Calculated properties

| Compound | Method | Remark | Spin polarisation of the current along its most favourable direction [%] | Largest altermagnetic band splitting [eV] | Mean altermagnetic band splitting [eV] |
|---|---|---|---|---|---|
| spinel ZnCr2O4 | DFT (r2SCAN) | not an altermagnet | 0.00 | 0.00 | 0.000 |
| CoAl2O4 spinel | DFT (r2SCAN) | not an altermagnet | 0.00 | 0.00 | 0.000 |